Calculations on (Ca, Nb)-codoped t-HfO2 (P42/nmc) with dopants on 6.25% and 12.5% of cation sites, respectively (cell and ions relaxed to zero stress, single Hf26Nb4Ca2O64 SQS cell) with r2SCAN+rVV10 (remark: the tetragonal cell is distorted, and is tetragonal only on average) yield an effective coordination number of Nb of 5.2, a mean bond length of Nb of 1.963 Å, an effective coordination number of Hf of 6.3, a mean bond length of Hf of 2.120 Å, an effective coordination number of Ca of 7.3 and a mean bond length of Ca of 2.334 Å.